Calculated properties

crystal & system & functional & remark & result \\
\hline
hydroxylated m-HfO$_2$($\bar{1}$11) (2.3 terminal + 2.3 bridging OH nm⁻²) & recoil ejection of O from the surface, O recoil perpendicular to and away from the surface, site 1.75 Å below the outermost atom, 3 O–Hf surface bonds, cell area 1.31 nm², 0 K & r2SCAN molecular dynamics & not checked against measurements & recoil ejection threshold 10.5 eV; recoil-threshold to frozen-atom-removal energy ratio 1.08 \\
clean Al(111) surface after addition of 14.5 F/nm² & recoil ejection of F from the surface, outermost F coordinated to 1 Al of the surface, kicked straight out along the normal, lateral cell area 0.83 nm², 0 K & r2SCAN molecular dynamics & this method missed its lab check on differences between elements' cohesive energies; may be off, as the trajectory didn't conserve energy well & recoil ejection threshold 8.52 eV; recoil-threshold to frozen-atom-removal energy ratio 1.21 \\
low-cristobalite SiO$_2$(101) carrying 4.9 Si-H per square nanometre & recoil ejection of Si from the surface, Si recoil perpendicular to and away from the surface, site 2.36 Å below the outermost atom, 4 Si–O surface bonds, cell area 1.63 nm², 0 K & r2SCAN molecular dynamics & not checked against measurements; it passes close to another atom & minimum recoil energy for the Si to leave as SiO 29.6 eV \\
clean Ru(0001) surface after addition of 1.3 O/nm² & recoil ejection of RuO from the surface, kick along the outward normal to the group RuO as a whole with ligands that it shared with its neighbours, which has 9 Ru-Ru and 2 O-Ru bonds to the surface and whose Ru lies 1.09 Å below the highest atom, 0.76 nm² cell at 0 K & r2SCAN molecular dynamics & this method missed its lab check on differences between elements' cohesive energies; the threshold for a recoil of one of its atoms alone could be quite different & threshold recoil energy (at which the Ru leaves as Ru) 9.80 eV \\
initially clean Ge(100)-p(2×2) (asymmetric dimers) with 6.3 HCl/nm² added & recoil ejection of Cl from the surface, outermost Cl coordinated to 1 Ge of the surface, kicked straight out along the normal, lateral cell area 1.28 nm², 0 K & r2SCAN molecular dynamics & this method missed its lab check on differences between elements' cohesive energies & recoil ejection threshold 4.78 eV; recoil-threshold to frozen-atom-removal energy ratio 1.26 \\
reconstructed amorphous InGaZnO$_4$ with OH, then OH replaced by Br at 3.4 per nm² & recoil ejection of Zn from the surface, 0 K, 1.16 nm² cell, Zn kicked outward along the normal, 3 Zn-O and 1 Zn-Br bonds to the surface, 1.80 Å below the topmost atom & r2SCAN molecular dynamics & not checked against measurements; it probably has to squeeze past another atom; a learned potential made the glass & recoil ejection threshold 13.0 eV; recoil-threshold to frozen-atom-removal energy ratio 1.75 \\
bare TiN(111), ending in Ti & recoil ejection of Ti from the surface, primary knock-on atom Ti in the topmost position, 3 Ti–N bonds to the slab, directed along the normal toward vacuum, 0.93 nm² cell, 0 K & r2SCAN molecular dynamics & not checked against measurements; r2SCAN probably overstates the slab's magnetism; the free atom's calculated spin isn't the real one's & recoil ejection threshold 7.01 eV; recoil-threshold to frozen-atom-removal energy ratio 1.04 \\
(100) silicon substrate, originally bare with buckled dimers in a p(2×2) pattern, that has taken up 13.5 × 10¹⁴ Br atoms cm⁻² & recoil ejection of Si2Br5 from the surface, outward momentum normal to the surface imparted to the entire Si$_2$Br$_5$ moiety, attached via 1 Si–Si bond with its Si lying 3.48 Å beneath the topmost atom, 1.18 nm² simulation cell, 0 K & r2SCAN molecular dynamics & this method missed its lab check on differences between elements' cohesive energies; may be off, as the trajectory didn't conserve energy well; the threshold for a recoil of one of its atoms alone could be quite different & recoil ejection threshold 1.88 eV; recoil-threshold to frozen-atom-removal energy ratio 0.83 \\
4H-polytype SiC(0001) with a full layer of H, one on each top Si atom & recoil ejection of SiH from the surface, kick 25° from the outward normal at a random open azimuth to the group SiH as a whole, which has 3 Si-C bonds to the surface and whose Si lies 1.49 Å below the highest atom, 0.98 nm² cell at 0 K & r2SCAN molecular dynamics & not checked against measurements & recoil ejection threshold 14.5 eV; recoil-threshold to frozen-atom-removal energy ratio 1.41 \\
clean Mo(110) surface after addition of 7.2 Br/nm² & recoil ejection of Br from the surface, primary knock-on atom Br in the topmost position, 3 Br–Mo bonds to the slab, directed along the normal toward vacuum, 0.84 nm² cell, 0 K & r2SCAN molecular dynamics & this method missed its lab check on differences between elements' cohesive energies; the fragment may still share charge with the slab where its flight was stopped & recoil ejection threshold 3.98 eV; recoil-threshold to frozen-atom-removal energy ratio 1.07 \\
initially bare Cu(111), then modified (added H: 4.6 per nm²) & recoil ejection of CuH from the surface, kick along the outward normal to the group CuH as a whole with ligands that it shared with its neighbours, which has 9 Cu-Cu, 1 Cu-H and 2 H-Cu bonds to the surface and whose Cu lies 0.91 Å below the highest atom, 0.66 nm² cell at 0 K & r2SCAN molecular dynamics & this method missed its lab check on differences between elements' cohesive energies; it passes close to another atom & recoil ejection threshold 5.10 eV \\
β-Si$_3$N$_4$(0001) carrying 6.0 Si–H/nm² and 6.0 NH/nm² & recoil ejection of SiH from the surface, COM kick to SiH along the outward normal, 3 Si-N bonds to slab, group's Si at depth 1.16 Å from topmost atom, A$_{cell}$ = 1.50 nm², T = 0 K & r2SCAN molecular dynamics & not checked against measurements; may be off, as the trajectory didn't conserve energy well & minimum recoil energy for the Si to leave as SiH$_2$(NH) 19.4 eV \\
bare Ir(111) & recoil ejection of Ir from the surface, kick along the outward normal to the Ir atom, which has 9 Ir-Ir bonds to the surface and is outermost, 0.76 nm² cell at 0 K & r2SCAN molecular dynamics & this method missed its lab check on differences between elements' cohesive energies & recoil ejection threshold 9.34 eV; recoil-threshold to frozen-atom-removal energy ratio 1.04 \\
hydroxylated anatase TiO2(001), with 4.7 terminal OH per nm² & recoil ejection of Ti(OH) from the surface, COM kick to Ti(OH) along the outward normal, 4 Ti-O bonds to slab, group's Ti at depth 2.25 Å from topmost atom, A$_{cell}$ = 1.28 nm², T = 0 K & r2SCAN molecular dynamics & not checked against measurements; the threshold for a recoil of one of its atoms alone could be quite different & minimum recoil energy for the Ti to leave as TiO(OH) 15.9 eV \\
initially bare MgO(100), then modified (O replaced by 2 Cl: 5.7 per nm²) & recoil ejection of Mg from the surface, kick along the outward normal to the Mg atom, which has 6 Mg-Cl bonds to the surface and lies 1.42 Å below the highest atom, 1.41 nm² cell at 0 K & r2SCAN molecular dynamics & not checked against measurements; it probably has to squeeze past another atom & recoil ejection threshold 11.2 eV; recoil-threshold to frozen-atom-removal energy ratio 1.17 \\
H-capped Si$_{0.5}$Ge$_{0.5}$(100)-(2×1) surface (one H per dimer atom) to which 3.3 O per nm² have been added & recoil ejection of O from the surface, O recoil perpendicular to and away from the surface, site 1.36 Å below the outermost atom, 2 O–Si surface bonds, cell area 1.22 nm², 0 K & r2SCAN molecular dynamics & not checked against measurements & recoil ejection threshold 12.0 eV; recoil-threshold to frozen-atom-removal energy ratio 1.40 \\